amorphous In-Zn oxide (In:Zn = 2:1), Zn atom (bonded to 3 O and 1 H; to 4 O without the defect; 1.75 Å from the defect) at interstitial H (charge -1; as H on metal; nearest metals Zn at 1.6 Å, Zn at 1.8 Å, Zn at 2.9 Å, In at 2.9 Å and In at 3.1 Å) by HSE06 on r2SCAN geometries (remark: such values missed their lab check; a learned potential made the glass; usually not the lowest form at this charge) => C_Q(⁶⁷Zn) -13.9 MHz